{"formula": "trigonal ordered Hf0.5Zr1.5C", "sg": "P-3m1", "xc": "r2SCAN meta-GGA", "remark": "metallic, and in good metals electrons carry most of the heat", "bulk-to-shear modulus ratio": 2.28, "longitudinal wave speed c_L [km s⁻¹]": 5.06, "shear-wave speed c_s [km s⁻¹]": 2.66, "average sound velocity [km s⁻¹]": 2.97, "Debye temperature (Θ_D) [K]": 343, "lower limit of lattice thermal conductivity [W/mK]": 0.87}
{"formula": "rhombohedral BiY2As", "sg": "R-3m", "xc": "r2SCAN+rVV10", "remark": "metallic, and in good metals electrons carry most of the heat", "bulk-to-shear modulus ratio": 1.58, "longitudinal wave speed c_L [km s⁻¹]": 4.34, "shear-wave speed c_s [km s⁻¹]": 2.54, "average sound velocity [km s⁻¹]": 2.82, "Debye temperature (Θ_D) [K]": 278, "lower limit of lattice thermal conductivity [W/mK]": 0.57}
{"formula": "hexagonal Ni4CaC", "sg": "P6/mmm", "xc": "r2SCAN meta-GGA", "remark": "metallic, and in good metals electrons carry most of the heat", "bulk-to-shear modulus ratio": 2.41, "longitudinal wave speed c_L [km s⁻¹]": 5.90, "shear-wave speed c_s [km s⁻¹]": 3.05, "average sound velocity [km s⁻¹]": 3.41, "Debye temperature (Θ_D) [K]": 444, "lower limit of lattice thermal conductivity [W/mK]": 1.3}
{"formula": "Eu(OH)Cl", "sg": "P63mc", "xc": "r2SCAN meta-GGA", "bulk-to-shear modulus ratio": 2.24, "longitudinal wave speed c_L [km s⁻¹]": 3.74, "shear-wave speed c_s [km s⁻¹]": 1.98, "average sound velocity [km s⁻¹]": 2.21, "Debye temperature (Θ_D) [K]": 252, "lower limit of lattice thermal conductivity [W/mK]": 0.62}